First-principles data

With r²SCAN+U, we obtain for La₃TiO₆ (Cmc2₁) an electron density-of-states effective mass of 1.2 m₀, a conduction-band effective DOS at 300 K of 3.2e+19 per cm³, an E(next same-spin CB) − E(lowest CB) of 0.28 eV, an energy separation to the opposite-spin conduction band minimum of 0.15 eV, a hole effective mass mh* of 23 m₀ and an effective hole mass for density of states calculations of 15 m₀.